DFT results

Calculations on a surface Cu atom (bonded to 9 Cu, and to Cl of the adsorbate; level with the adsorbate-free surface's top heavy atom) beside intact adsorbed BCl2 on clean Cu(111) surface (coverage 1.14 per nm²) with PBEsol ΔSCF on r2SCAN+rVV10 geometries (remark: its lab check passed, but had no case like this) yield a core-level Cu 2p3/2 binding energy (from the Fermi level, calibrated to one measured line) of 932.54 eV and a core-level Cu 2p3/2 binding-energy shift (relative to the substrate's own line) of -0.27 eV.